Simulation summary

| compound | symmetry | functional | result |
|---|---|---|---|
| RbPbMn2Cl8 | P-3 | r2SCAN+U+rVV10 shifted to the HSE06 gap | refractive index at long wavelengths 2.50; electronic permittivity 6.24; refractive index at 589 nm 1.75; birefringence at long wavelengths 0.405; birefringence at 589 nm 0.281; onset of direct absorption at 1 per μm 0.77 eV |
| PdSrP2O7 | Imma | r2SCAN + spin-orbit coupling | valence spin splitting 0.00 meV; valence spin splitting coefficient α 0.00 eV Å; conduction spin splitting 0.00 meV; conduction spin splitting coefficient α 0.00 eV Å |
| Au3Ca7 | Pbca | DFT-r2SCAN | electrons per atom (filled shells, Au 5d) 9.9; band centre from the Fermi level (filled shells, Au 5d) -4.89 eV |
| Fe2Pd4Pt3 | C2/m | DFT-r2SCAN | elastic constant (C44) 97.0 GPa; elastic constant (C55) 63.8 GPa; elastic constant (C66) 97.3 GPa; elastic constant (C15) 22.3 GPa; elastic constant (C25) 3.1 GPa; elastic constant (C35) -33.9 GPa |
| Ga4CdP4S | R3m | GW (G0W0 from r2SCAN) | calculated band gap 2.41 eV |
| CrCsF3 | I4/mcm | r2SCAN+U shifted to the HSE06 gap | onset of direct absorption at 1 per μm 4.42 eV; calculated onset above band gap 0.04 eV; onset of direct absorption at 10 per μm 4.63 eV; direct absorption at 589 nm 0.00 per μm; efficiency of an ideal solar cell 0.5 μm thick by direct absorption 0.0 % |
| Al6Ga12V | R-3 | DFT-r2SCAN | field gradient Vzz (V) 2.54 ×10²¹ V/m²; field gradient's asymmetry (V) 0.00; quadrupole coupling size (V) 3.19 MHz; highest NQR line (V) 0.684 MHz; field gradient Vzz (Al) -1.77 ×10²¹ V/m²; field gradient's asymmetry (Al) 0.08 |
| NiTl2Li3O6 | C2/m | DFT-HSE06 | calculated least direct gap 2.23 eV; calculated band gap with spin-orbit coupling 2.03 eV |
| PdMnAs | P-62m | DFT-r2SCAN | field gradient Vzz (Mn) 1.25 ×10²¹ V/m²; field gradient's asymmetry (Mn) 0.88; quadrupole coupling size (Mn) 9.97 MHz; highest NQR line (Mn) 2.69 MHz |
| RbHS2O7 | P21/c | DFT-r2SCAN | mean electron mass 0.65 electron masses |
| C10H14CoN8O2 | C2/m | r2SCAN+rVV10 | energy of formation -0.12 eV per atom |
| YBaLiS3 | Cmcm | DFT-r2SCAN | energy of formation -2.26 eV per atom |
| TcRb2Br2Cl4 | I4/mmm | r2SCAN+rVV10 | net moment 0.00 μB per atom |
| InZn3Sc4 | R-3m | DFT-r2SCAN | mean Bader charge (Sc) 1.42 e; mean Bader charge (Zn) -1.38 e; mean Bader charge (In) -1.54 e |
| La6NiTe2 | P-62m | r2SCAN+rVV10 | net spin moment (with spin-orbit coupling) 0.43 μB per formula unit |
| IrCuF6 | P-1 | r2SCAN+U | mean Bader charge (Cu) 1.48 e; mean Bader charge (Ir) 2.22 e; mean Bader charge (F) -0.62 e |
| Zn2NiZr6 | P-62m | DFT-r2SCAN | net moment 0.14 μB per atom |
| Fe4KRbS6 | Amm2 | DFT-r2SCAN | calculated least direct gap 1.43 eV |
| NiGa2O4 | Imma | r2SCAN+U | electrons per atom (filled shells, Ni 3d) 8.2; band centre from the valence band top (filled shells, Ni 3d) -2.58 eV; electrons per atom (filled shells, Ga 4s) 0.5; band centre from the valence band top (filled shells, Ga 4s) -6.70 eV; electrons per atom (filled shells, Ga 4p) 0.7; band centre from the valence band top (filled shells, Ga 4p) -4.69 eV |
| MnScP | P-62m | DFT-r2SCAN | quadrupole coupling size (Mn) 13.7 MHz; highest NQR line (Mn) 4.11 MHz |
| AuAg2MgBa | Imm2 | DFT-r2SCAN | elastic constant (C44) 17.5 GPa; elastic constant (C55) 19.5 GPa; elastic constant (C66) 15.3 GPa |
| Zn3AgMg | P2_1/m | DFT-r2SCAN | elastic constant (C44) 12.7 GPa; elastic constant (C55) 24.3 GPa; elastic constant (C66) 34.5 GPa; elastic constant (C15) -8.6 GPa; elastic constant (C25) -9.3 GPa; elastic constant (C35) 9.1 GPa |
| BiAg5Se4 | Immm | DFT-r2SCAN | gap slope with pressure 12.5 meV/GPa; calculated gap slope with log volume -0.73 eV; calculated least direct gap slope with log volume -0.37 eV; hydrostatic bulk modulus 58.1 GPa |
| KAgCl2 | P21/c | r2SCAN + spin-orbit coupling | valence spin splitting 0.00 meV; valence spin splitting coefficient α 0.00 eV Å; conduction spin splitting 0.00 meV; conduction spin splitting coefficient α 0.00 eV Å |